DFT results

At the r²SCAN level, FeRh5Ir6 (space group Immm) shows a mean atomic volume of 13.8 Å³/atom. At the r²SCAN level, Au4Ca5Rh (space group No. 123) shows a mean atomic volume of 22.6 Å³/atom. According to r²SCAN, CuNi3 (space group No. 62) has a mean atomic volume of 10.7 Å³/atom. At the r²SCAN+rVV10 level, Cs4Np3PaS12 (space group No. 229) shows a mean atomic volume of 28.6 Å³/atom. At the r²SCAN level, Ni3Ir2B2 (space group C2/m) shows a mean atomic volume of 10.2 Å³/atom. At the r²SCAN+U+rVV10 level, CdCl6TlV (space group No. 15) shows a mean atomic volume of 27.8 Å³/atom. At the r²SCAN+U+rVV10 level, F8In2SrTi (space group No. 10) shows a mean atomic volume of 16.8 Å³/atom. According to r²SCAN, BiHoNi (space group No. 216) has a mean atomic volume of 21.9 Å³/atom.